First-principles data

CsZr<sub>3</sub>F<sub>13</sub> (R-3m) by r2SCAN+rVV10 → density 4.13 g/cm³, energy above competing phases 39 meV/atom, cohesive energy 5.75 eV/atom
ScW<sub>2</sub>N<sub>5</sub> (P-3) by r2SCAN meta-GGA → density 6.74 g/cm³, energy above competing phases -13 meV/atom, cohesive energy 6.40 eV/atom
CaTiVCoCu (Cmcm) by r2SCAN meta-GGA → density 4.72 g/cm³, energy above competing phases 211 meV/atom, cohesive energy 4.01 eV/atom, states at Fermi level 0.76 per eV per atom
In2GaVO6 (P-6m2) by r2SCAN meta-GGA → density 6.37 g/cm³, energy above competing phases 35 meV/atom, cohesive energy 5.01 eV/atom
Gd2MoO5 (P63/mmc) by r2SCAN meta-GGA → density 8.02 g/cm³, energy above competing phases 266 meV/atom, cohesive energy 6.41 eV/atom
CaAu<sub>3</sub>BiF<sub>2</sub> (P4mm) by r2SCAN meta-GGA → density 11.53 g/cm³, energy above competing phases 81 meV/atom, cohesive energy 4.08 eV/atom, states at Fermi level 0.19 per eV per atom
Sr<sub>2</sub>PbSn (Amm2) by r2SCAN meta-GGA → density 5.83 g/cm³, energy above competing phases 5 meV/atom, cohesive energy 3.17 eV/atom, states at Fermi level 0.35 per eV per atom
tungsten digermanide (I4/mmm) by r2SCAN meta-GGA → density 12.10 g/cm³, energy above competing phases 127 meV/atom, cohesive energy 5.12 eV/atom, states at Fermi level 0.19 per eV per atom; vs measured: density 12.1 g/cm³ (MoSi2 type, X-ray density, Ge-rich limit of homogeneity range, X-ray powder diffraction)